## the reaction C2H5* → CH3* + CH2* on Ru(10-15)
harmonic transition-state theory on r2SCAN+rVV10//rev-vdW-DF2 results
remark: the same calculation in rev-vdW-DF2 missed its lab check on barriers
log10 of the forward rate constant in s⁻¹ (200 °C): 2.7
log10 of the forward rate constant in s⁻¹ (300 °C): 4.7
log10 of the forward rate constant in s⁻¹ (400 °C): 6.1
log10 of the backward rate constant in s⁻¹ (300 °C, per site at unit coverages): 0.2

## m-hafnium(IV) oxide, Co_{i}, net spin 0 μB at charge -1 and 1 μB at charge -2
r2SCAN results
remark: a lower electronic state was found; one charge is never the lowest (negative U); one vibration describes it poorly; one charge would lose its carrier to a band; the host also self-traps holes; such values missed their lab check
emission width at 0 K (hole capture at charge -2): 0.40 eV

## 2H-tungsten(IV) selenide, P_{Se}-H_{i} associate, 2H polytype, at the measured lattice, charge 0, C3v symmetry, local vibrational mode: the highest of 4, mainly a stretch of P-H
r2SCAN results
harmonic wavenumber: 2444 cm-1
harmonic wavenumber (D in place of the defect's H): 1756 cm-1

## a-InGaZnO4 (cooling rate 270 K/ps), Zn atom (bonded to 4 O; 3.89 Å from the defect) at an O vacancy holding one H (charge +1; as H on metal; the missing O was bonded to 2 In, 1 Ga and 1 Zn; nearest metals Ga at 1.8 Å, In at 2.2 Å, In at 2.3 Å, Zn at 2.4 Å and In at 3.6 Å)
r2SCAN results
remark: not checked against measurements; a learned potential made the glass; without the cell's charged background, about 0.2 eV higher per unit of positive charge; with the core hole its sign may differ
initial-state Zn 1s binding-energy shift (relative to its element's mean in the defect-free film): 0.07 eV
initial-state Zn 1s binding-energy shift (relative to the same atom without the defect): 0.30 eV

## am-Al2O3 with a surface F concentration of 7.2 at./nm², B atom (bonded to 3 Cl, and to O of the surface) of intact adsorbed BCl3, coverage 0.90 per nm²
r2SCAN ΔSCF on r2SCAN+rVV10 geometries results
remark: its lab check passed, but had no case like this; one small patch, and a learned potential made the glass; the surface is metastable, as it has a lower form; partly dissociated, with a bond stretched by over 18%; at best metastable, as a reacted form is lower; a bond of the surface opens
core-level B 1s binding energy (from the vacuum level of the adsorbate-free surface, calibrated to one measured line): 199.44 eV

## Si nitride Si-N bond cleavage by F⁻ (Si(NH2)2F-NHSiH3 cluster, water as solvent), 6 further explicit waters, etchant at 1 mol/L, associative path
ωB97M-V/SMD//B3LYP-D4 results
remark: this method missed its lab check
electronic energy of the reactant complex relative to the separated reactants: -47.5 kJ/mol
electronic energy of the first transition state relative to the separated reactants (Si-O forms): -23.0 kJ/mol
electronic energy of the first intermediate relative to the separated reactants (adduct): -41.3 kJ/mol
electronic energy of the second transition state relative to the separated reactants (2 H transfers): -6.3 kJ/mol
electronic energy of the second intermediate relative to the separated reactants (adduct): -15.1 kJ/mol
electronic energy of the third transition state relative to the separated reactants (H transfer): -13.2 kJ/mol

## V_O near an interface of Hf0.5Zr0.5O2/SiO2/Si(001), 0.1 Å into the amorphous SiO2 from interface 1, the upper (001) face of Si against SiO2, at a site bonded to 2 Si, Fermi level at the VBM of Si, against O2 molecules
HISS results
remark: one site in one model; not checked against measurements
formation energy (charge 0): 4.82 eV

## pseudomorphic Nb/Rh(111)
r2SCAN+rVV10 results
remark: this method missed its lab check on wetting; the slab's magnetism may be an artefact
energy per atom to add monolayer 1 from the unstrained bulk metal (negative if it wets): 0.08 eV
energy per atom to add monolayer 2 from the unstrained bulk metal: 0.27 eV
energy per atom to add monolayer 3 from the unstrained bulk metal: 0.49 eV
change in surface energy from the first monolayer, against the bulk metal: 0.20 J/m²
binding energy per atom of the first monolayer against free atoms (positive if bound): 6.68 eV
energy per atom to bury the first monolayer under the substrate's top layer: -0.84 eV

## a shorted capacitor of polar (Pca21) ZrO2 (111) between Ru(0001) electrodes, 6 cation planes thick, hcp Ru strained to fit the film, abrupt single-domain model, polarization counted from cubic fluorite
LDA on r2SCAN+rVV10 geometries results
remark: the same calculation in HSE06 missed its lab check
electron barrier (interface that the polarization points away from): 1.34 eV
electron barrier (interface that the polarization points toward): 1.53 eV
hole barrier (interface that the polarization points away from): 2.44 eV
hole barrier (interface that the polarization points toward): 2.24 eV

## W cluster of 6 atoms on the Si(111) surface, each top Si site bearing a single CH3, lowest form found, unreacted with the surface
HSE06+D3(BJ)//r2SCAN+rVV10 results
remark: the same calculation in r2SCAN+rVV10 missed its lab check; the program warned about an electronic state
binding energy per atom against free atoms (positive if bound): 4.25 eV

## cubic iridium (Ir) [Fm-3m], free-standing [110] NW (diameter 1.69 nm), 43 atoms per repeat, 300 K, current along the wire
PBEsol + non-self-consistent spin-orbit coupling on rescaled r2SCAN geometries results
remark: not checked against measurements; the k-mesh may miscount a channel
ballistic conductance (Fermi level shifted by -0.2 eV): 38.4 G₀
ballistic conductance (Fermi level shifted by -0.1 eV): 38.4 G₀
ballistic conductance (Fermi level shifted by +0.1 eV): 37.2 G₀
ballistic conductance (Fermi level shifted by +0.2 eV): 36.4 G₀

## interstitial C near the interface of SiO2 on the polar faces of 4H-SiC, 6.8 Å into the 4H-SiC from interface 1, the Si face, (0001), of 4H-SiC against SiO2, bonded to 1 C + 2 Si at charge +2, bonded to 1 C + 3 Si at charge -2
HSE06 results
remark: one site in one model; a lower state of another sort isn't counted; this method missed its lab check
effective correlation energy U (charge +1): 0.74 eV

## amorphous SiO2 with 4.1 OH per nm², tris(dimethylamino)silane adsorbed, 1.45 nm² cell
optB88-vdW//r2SCAN+rVV10 results
remark: not checked against measurements; one patch of a glass that a learned potential made; the slab has a lower form
molecular adsorption energy (negative if bound): -1.51 eV

## PtSi(011) (Si termination, axes b < a < c) with a CH2CHCH2 adlayer, 1.58 nm² cell
optB88-vdW//rev-vdW-DF2 results
remark: not checked against measurements; the surface itself rearranges
mean formation energy per adsorbate (7.6 per nm², against CH4(g) and H2(g)): 2.81 eV

## gas-phase dissociation MoMeF3 → MoMeF2 + F
r2SCAN-D4//ωB97X-D3(BJ) results
remark: not checked against measurements
bond dissociation energy at 0 K: 5.22 eV

## amorphous SiCN:H with a hydrogen content of 21 at.% (simulation cell Si46N32C26H28), reaction Si-C + HF → Si-F + H-C of one molecule with one Si-C bond, at one 2.03 Å bond picked for a low transition state, with the attacked Si bonded to 2 N and 2 C, and the leaving C to 4 Si at angles of 112°, 121° and 131° to the bond
PBE0-D3(BJ) on r2SCAN+rVV10 geometries results
remark: the glass is a bond-switching model; this glass's gap and easiest reactions may be those of defects
calculated gap of the cell at Γ (before the molecule comes): 4.65 eV
calculated gap of the cell at Γ (with the molecule beside it, before it reacts): 4.59 eV
calculated gap of the cell at Γ (at the transition state): 4.64 eV
calculated gap of the cell at Γ (in the product): 4.88 eV